Compound & Space group & Method & Result \\
\hline
TiCrRhAl & F-43m & r2SCAN meta-GGA & average Bader volume of Ti 9.7 Å^3; average Bader volume of Cr 14.2 Å^3; average Bader volume of Rh 24.0 Å^3; average Bader volume of Al 8.2 Å^3 \\
La4FeRu3As4O4 & P-42m & r2SCAN meta-GGA & average Bader volume of La 19.5 Å^3; average Bader volume of Fe 13.3 Å^3; average Bader volume of Ru 18.4 Å^3; average Bader volume of As 22.6 Å^3; average Bader volume of O 13.4 Å^3 \\
sillenite-type Bi$_{12}$AlO$_{20}$ & - & r2SCAN meta-GGA & average Bader volume of Bi 19.3 Å^3; average Bader volume of Al 3.6 Å^3; average Bader volume of O 14.1 Å^3 \\
Cs$_{3}$Fe$_{2}$Cl$_{8}$ & No. 12 & r2SCAN+U+rVV10 & average Bader volume of Cs 37.9 Å^3; average Bader volume of Fe 12.1 Å^3; average Bader volume of Cl 34.8 Å^3 \\
Cd4GeS6 & Cc & r2SCAN meta-GGA & average Bader volume of Cd 19.6 Å^3; average Bader volume of Ge 12.0 Å^3; average Bader volume of S 28.6 Å^3 \\
Ti$_{4}$Ta$_{3}$ & No. 11 & r2SCAN meta-GGA & average Bader volume of Ti 13.6 Å^3; average Bader volume of Ta 23.1 Å^3 \\
K$_{2}$HfCl$_{8}$ & No. 12 & r2SCAN+rVV10 & average Bader volume of K 21.5 Å^3; average Bader volume of Hf 11.4 Å^3; average Bader volume of Cl 32.7 Å^3 \\
Na2AgCdBr6 & P1 & r2SCAN+rVV10 & average Bader volume of Na 9.6 Å^3; average Bader volume of Ag 18.3 Å^3; average Bader volume of Cd 17.4 Å^3; average Bader volume of Br 37.4 Å^3 \\